Computed values

| Formula | Space group | Case | Theory | Result | experimental value |
|---|---|---|---|---|---|
| C7H8S | P21 | external pressure of 2 GPa | HSE06+BSE | binding energy E_b of the lowest-energy direct exciton 0.856 eV; refractive index at 589 nm including excitonic effects 1.935 | - |
| HfO2 | Pmn21 | +1.12% shear strain between [100] and [010] | HSE06+BSE | binding energy E_b of the lowest-energy direct exciton 0.621 eV; refractive index at 589 nm including excitonic effects 2.235 | unstrained HfO2 (phase not stated): refractive index 1.95 (infrared) |
| O2BrF | Cc | external pressure of 1 GPa | HSE06+BSE | binding energy E_b of the lowest-energy direct exciton 2.652 eV | - |
| As2SO2 | P1 | - | G0W0+BSE | binding energy E_b of the lowest-energy direct exciton 0.682 eV; lowest bright exciton energy 4.166 eV; refractive index at 589 nm including excitonic effects 2.215 | - |
| AlCl3 | R-3 | in the CoCl3 lattice | HSE06+BSE | binding energy E_b of the lowest-energy direct exciton 1.414 eV; refractive index at 589 nm including excitonic effects 1.980 | unstrained AlCl3 (hexagonal): refractive index 1.56 (at 589 nm) |
| ordered AlTa0.5Nb0.5O4 | P-1 | - | HSE06+BSE | binding energy E_b of the lowest-energy direct exciton 0.727 eV; refractive index at 589 nm including excitonic effects 2.246 | - |
| ordered Hf0.5Ti0.5GeO4 | Imm2 | biaxially strained by +1.5% in the (001) plane | HSE06+BSE | binding energy E_b of the lowest-energy direct exciton 0.537 eV; refractive index at 589 nm including excitonic effects 2.205 | - |
| MgZn2Cl6 | C2/m | - | HSE06+BSE | binding energy E_b of the lowest-energy direct exciton 1.365 eV; lowest bright exciton energy 5.343 eV; refractive index at 589 nm including excitonic effects 1.933 | - |